formula & space group & system & method & remark & top optical phonon [cm⁻¹] \\
\hline
orthorhombic Al$_{3}$BP$_{3}$As & Pmm2 & +1% biaxial strain in the (001) plane & r2SCAN meta-GGA & without LO-TO splitting & 628 \\